First-principles data

DFT (r2SCAN) run on B3AlNAs2P (space group Amm2) finished: bulk modulus = 149 GPa
r2SCAN+D3(BJ)-ATM run on Ba2Ti5O9 (space group P4/mmm), neutral H interstitial, 32-atom cell finished: density of states within about 0.4 eV of the Fermi energy = 0.309 states/eV per atom